{"compound": "silicon substituting for indium near the interface of amorphous HfO₂ on amorphous In₂O₃", "system": "3.1 angstroms inside the In₂O₃ (amorphous) from interface 1", "method": "DFT-HSE06", "remark": "one site in one model; a metastable level; the glass itself may hold the carrier; includes a wider rearrangement of the stack; this method missed its lab check", "+3/+2 CTL referenced to the VBM of amorphous In₂O₃ [eV]": 2.03, "+2/+1 CTL referenced to the VBM of amorphous In₂O₃ [eV]": 0.67}